{"formula": "interstitial C at the coincidence interface of RuAl(110) with N-terminated TiN(111)", "case": "one solute atom per 1.64 nm², matched at 13:21 surface cells, rotated by 11.3°, TiN strained by 1.7% and -1.2%", "xc": "r²SCAN", "remark": "not checked against measurements; an idealized interface, with no sites tried inside the TiN", "interstitial segregation energy from bulk RuAl at the lowest-energy segregation site (negative if exothermic) [eV]": -0.27}
{"formula": "Σ3 (111)[1-10] symmetric tilt grain boundary in CsCl-type RuAl with interstitial C", "case": "solute concentration at the boundary of 1 atom/0.62 nm²", "xc": "PBEsol", "remark": "not checked against measurements", "interstitial segregation energy from bulk RuAl at the lowest-energy segregation site (negative if exothermic) [eV]": 0.28}
{"formula": "C (interstitial) at the (110) RuAl // (0001) Ti coincidence interface", "case": "Γ = 1/1.26 atoms/nm², 10:18 interface supercell, twisted by 5.3°, Ti lattice strained -2.2% and -4.2%", "xc": "RPBE", "remark": "not checked against measurements; an idealized interface, with no sites tried inside the Ti", "interstitial segregation energy from bulk RuAl at the lowest-energy segregation site (negative if exothermic) [eV]": -1.51}
{"formula": "interstitial C at the metastable form of the coincidence interface of RuAl(110) with O-terminated α-quartz SiO2(0001)", "case": "energetically preferred interstitial site, solute coverage of one atom per 1.26 nm², surface unit cells matched 10:6, relative rotation 0°, 1.1% and -1% strain on SiO2", "xc": "r²SCAN", "remark": "not checked against measurements; an idealized interface, with no sites tried inside the SiO2; the partner has distorted; the clean interface may be only metastable; the host has moments that may be an artifact; the interface was relaxed in a higher electronic state", "energy of the segregated solute minus that of the solute at an interstitial site in bulk RuAl [eV]": -1.14}